Q: What does DFT (r2SCAN) give for the tantalum cobalt germanide Ta2Co3Ge (No. 194)?
A: The Ge 4p electron count per atom (filled states) is 3.2 and the centroid of the occupied Ge 4p PDOS (E_F = 0) is -4.67 eV.

Q: What does DFT (r2SCAN) give for intermetallic Zr7Ni10 (No. 64)?
A: The Zr 4d electron count per atom (filled states) is 3.2, the centroid of the occupied Zr 4d PDOS (E_F = 0) is -2.41 eV, the Ni 3d electron count per atom (filled states) is 8.8 and the centroid of the occupied Ni 3d PDOS (E_F = 0) is -2.06 eV.

Q: What does DFT (r2SCAN) give for the platinum aluminum boride Pt3AlB (No. 167)?
A: The Pt 5d electron count per atom (filled states) is 8.9, the centroid of the occupied Pt 5d PDOS (E_F = 0) is -4.31 eV, the Al 3p electron count per atom (filled states) is 2.1, the centroid of the occupied Al 3p PDOS (E_F = 0) is -5.04 eV, the B 2p electron count per atom (filled states) is 2.5 and the centroid of the occupied B 2p PDOS (E_F = 0) is -5.59 eV.

Q: What does r2SCAN+rVV10 give for LiInCl4 (C2/m)?
A: The In 5s electron count per atom (filled states) is 0.8, the In 5s-band center vs. VBM (occupied states) is -5.77 eV, the In 5p electron count per atom (filled states) is 1.4, the Cl 3p electron count per atom (filled states) is 5.5 and the Cl 3p-band center vs. VBM (occupied states) is -1.43 eV.